Ti(CH₃)Cl₃ + (CH₃)₂NNH₂ → Ti(CH₃N(CH₃)NH)(CH₃)Cl₂ + HCl (protonolysis, gas phase); transition-state theory with Eckart tunneling on ωB97M-V//ωB97X-D3(BJ) (remark: this method missed its lab check on rates); log10 of the per-collision reaction probability at 100 °C in the high-pressure limit -9.7; log10 of the per-collision reaction probability at 200 °C in the high-pressure limit -9.0; log10 of the per-collision reaction probability at 300 °C in the high-pressure limit -8.6; log10 of the per-collision reaction probability at 400 °C in the high-pressure limit -8.2
gas-phase ligand exchange SiH2I2 + SiH2I2 → SiHI3 + SiH3I; transition-state theory with Eckart tunneling on ωB97M-V//ωB97X-D3(BJ) (remark: not checked against measurements); log10 of the per-collision reaction probability at 100 °C in the high-pressure limit -29.3; log10 of the per-collision reaction probability at 200 °C in the high-pressure limit -24.2; log10 of the per-collision reaction probability at 300 °C in the high-pressure limit -21.0; log10 of the per-collision reaction probability at 400 °C in the high-pressure limit -18.6
the gas-phase ligand exchange MoO2I2 + TiCl4 → MoO2ClI + TiCl3I; transition-state theory with Eckart tunneling on ωB97M-V//ωB97X-D3(BJ) (remark: not checked against measurements); log10 of the per-collision reaction probability at 100 °C in the high-pressure limit -10.3; log10 of the per-collision reaction probability at 200 °C in the high-pressure limit -9.4; log10 of the per-collision reaction probability at 300 °C in the high-pressure limit -8.8; log10 of the per-collision reaction probability at 400 °C in the high-pressure limit -8.4
the gas-phase ligand exchange InF3 + Si(CH3)3(N(CH3)2) → In(N(CH3)2)F2 + SiF(CH3)3; transition-state theory with Eckart tunneling on ωB97M-V//ωB97X-D3(BJ) (remark: not checked against measurements; overstated, as the saddle lies below the reactants); log10 of the per-collision reaction probability at 100 °C in the high-pressure limit 0.0; log10 of the per-collision reaction probability at 200 °C in the high-pressure limit -0.4; log10 of the per-collision reaction probability at 300 °C in the high-pressure limit -1.3; log10 of the per-collision reaction probability at 400 °C in the high-pressure limit -2.1
vapor-phase ligand metathesis of WH(O)₂Cl with SiH₄ giving WH₂(O)₂ and SiH₃Cl; transition-state theory with Eckart tunneling on ωB97M-V//ωB97X-D3(BJ) (remark: not checked against measurements); log10 of the per-collision reaction probability at 100 °C in the high-pressure limit -18.0; log10 of the per-collision reaction probability at 200 °C in the high-pressure limit -15.1; log10 of the per-collision reaction probability at 300 °C in the high-pressure limit -13.2; log10 of the per-collision reaction probability at 400 °C in the high-pressure limit -11.8
Rh(acac)(COD) + BCl₃ → Rh(COD)Cl + BCl₂OC(CH₃)(CHC(CH₃)(O)) (gas phase), acac: acetylacetonate, cod: 1,5-cyclooctadiene; transition-state theory with Eckart tunneling on ωB97M-V//ωB97X-D3(BJ) (remark: not checked against measurements; overstated, as the saddle lies below the reactants); log10 of the per-collision reaction probability at 100 °C in the high-pressure limit -3.9; log10 of the per-collision reaction probability at 200 °C in the high-pressure limit -4.3; log10 of the per-collision reaction probability at 300 °C in the high-pressure limit -4.6; log10 of the per-collision reaction probability at 400 °C in the high-pressure limit -4.8
gas-phase addition Mo((CH3)3CN)2(N(CH3)2)2 + SiH4 → MoH(SiH3NC(CH3)3)((CH3)3CN)(N(CH3)2)2; transition-state theory with Eckart tunneling on ωB97M-V//ωB97X-D3(BJ) (remark: not checked against measurements; part of the path wasn't followed, so the barrier may be higher; may be far slower at low pressure); log10 of the per-collision reaction probability at 100 °C in the high-pressure limit -17.3; log10 of the per-collision reaction probability at 200 °C in the high-pressure limit -14.9; log10 of the per-collision reaction probability at 300 °C in the high-pressure limit -13.3; log10 of the per-collision reaction probability at 400 °C in the high-pressure limit -12.2
vapor-phase ligand metathesis of NbI₅ with TiCl₄ giving NbClI₄ and TiCl₃I; transition-state theory with Eckart tunneling on ωB97M-V//ωB97X-D3(BJ) (remark: not checked against measurements; overstated, as the saddle lies below the reactants); log10 of the per-collision reaction probability at 100 °C in the high-pressure limit -5.7; log10 of the per-collision reaction probability at 200 °C in the high-pressure limit -5.8; log10 of the per-collision reaction probability at 300 °C in the high-pressure limit -5.9; log10 of the per-collision reaction probability at 400 °C in the high-pressure limit -5.9